compound  space group  case  functional  remark  formation energy [eV per atom]
Ca3ZrSn2O9  Cmmm  -  PBEsol  -  -2.56
tetragonal Hf₂GeTiO₈  P-4m2, tetragonal  -  PBEsol  -  -2.89
trigonal NbSeTe  P3m1, trigonal  -  LDA  doubtful: it includes the strain energy of another functional's geometry  -0.65
tetragonal HfZr₃O₈  P-4m2, tetragonal  -  PW91  doubtful: it includes the strain energy of another functional's geometry  -3.62
TaNbN2  Imm2  -  LDA  -  -1.55
Hf2TaC2N  P-3m1  -  LAK  doubtful: it includes the strain energy of another functional's geometry  -1.26
monoclinic BiCu₄As₃S₄  Pm, monoclinic  -  SevenNet-l3i5 (machine-learned potential)  -  -0.16
trigonal MoTaN₂  P3m1, trigonal  -  SevenNet-l3i5 (machine-learned potential)  -  -0.74
hexagonal MoWS₂Se₂  P-6m2, hexagonal  -  PBE+D3(BJ)  -  -0.78
paraelectric SnPS₃  -  -  PW91  doubtful: it includes the strain energy of another functional's geometry  -0.36
rhombohedral Pd₂Co₂Fe₃  R3m, rhombohedral  -  LDA  -  0.14
trigonal Nb₂Si₆C₅Ge₃  P3m1, trigonal  -  LDA  doubtful: it includes the strain energy of another functional's geometry  0.11
Sn3Zr3P5N3  P-6  -  RPBE  doubtful: it includes the strain energy of another functional's geometry  -0.23
LaLu2SbO6  R32  -  r2SCAN  doubtful: it includes the strain energy of another functional's geometry  -3.16
GeBi₂Se₂Te₂  -  nanosheet  PET-OMAD-S (machine-learned potential)  doubtful: it includes the strain energy of another functional's geometry  -0.22
trigonal Ga₃InSb₃As  P3m1, trigonal  -  AM05  -  -0.12
monoclinic SiSn  P2/c, monoclinic  -  PET-OMAD-S (machine-learned potential)  -  0.21
monoclinic ZrHfO₄  Pc, monoclinic  -  revPBE  doubtful: it includes the strain energy of another functional's geometry  -3.24
trigonal TiSiC₂  P3m1, trigonal  -  PBEsol  -  -0.12
L21 Co₂ZnGe  -  -  PBEsol  -  -0.20
orthorhombic Zn₄CuO₅  Imm2, orthorhombic  -  PBE  doubtful  -1.33
hexagonal MoP  P6₃/mmc, hexagonal  started as wurtzite  PBEsol  -  -0.09
rhombohedral Sn₄S₇Se  R3m, rhombohedral  -  LDA  doubtful: it includes the strain energy of another functional's geometry  -0.45
trigonal HfWS₃Te  P3m1, trigonal  -  MS2  doubtful: it includes the strain energy of another functional's geometry  -0.74
SnGeTe2  R3m  -  PET-OMAD-S (machine-learned potential)  -  -0.19
hexagonal Al₄SeS₃  P-6m2, hexagonal  -  MACE-MPA-0 (machine-learned potential)  doubtful: it includes the strain energy of another functional's geometry  -0.79
rhombohedral AlB₄N₄P  R3m, rhombohedral  -  PET-OMat-S (machine-learned potential)  -  -0.70
tetragonal NbInS₄  I-4, tetragonal  -  PBE+D3(BJ)  -  -0.67
tetragonal PtGeO₂  P4mm, tetragonal  -  LDA  doubtful: it includes the strain energy of another functional's geometry  -0.76
Zr₂CS MAX phase  -  -  PBEsol  -  -1.49
trigonal Ga₃InSe₃S  P3m1, trigonal  -  PBE+D3  doubtful: it includes the strain energy of another functional's geometry  -0.59
tetragonal KNaCl₂  P4/mmm, tetragonal  -  SevenNet-0 (machine-learned potential)  -  -1.91